Computed values

Task: estimate the HSE06 hybrid DFT result for wurtzite GaN with 18.8% Mg on the cation sublattice compensated by V_N on 6.25% of N sites (zero pressure, one Ga39Mg9N45 SQS, single-domain state) (remark: not checked against measurements).
Answer: elastic modulus C11 269 GPa, elastic modulus C12 109 GPa, elastic modulus C13 84 GPa, elastic modulus C33 297 GPa and elastic modulus C44 75 GPa

Q: What does PBE0-D3(BJ)//ωB97X-D3(BJ) give for the F⁻ + SiHFCl⁺ ion-pair channel of gas-phase SiHF2Cl under electron impact (remark: not checked against measurements)?
A: The 0 K thermochemical limit for the reaction is 11.48 eV.

Q: What does r2SCAN ΔSCF on r2SCAN+rVV10 geometries give for a surface N atom (bonded to 2 Si, and to Ga of the adsorbate; 1.4 Å below the adsorbate-free surface's top heavy atom) beside the adsorbed product of the step N-H* + GaEt3 → N-GaEt2* + C2H6 on NH2- and NH-covered beta-phase Si3N4(0001) (6.0 and 6.0 per nm², respectively) (at a coverage of 0.67/nm²) (remark: its lab check passed, but had no case like this; the product may have lower forms)?
A: The binding energy E_b of the nitrogen 1s level with respect to the vacuum level of the surface without adsorbates (calibrated to one measured line) is 400.00 eV, the ΔE_B(N 1s) relative to the substrate line is -0.42 eV, the N 1s core-level shift excluding final-state screening, relative to the same line of the substrate is -0.23 eV and the relaxation contribution to the N 1s chemical shift with respect to the substrate peak is -0.19 eV.

Q: What does ωB97M-V//ωB97X-D3(BJ) give for the gas-phase dissociation RuCp(CO)⁻ → Ru(CO)⁻ + Cp (remark: not checked against measurements)?
A: The E_diss at 0 K is 3.74 eV.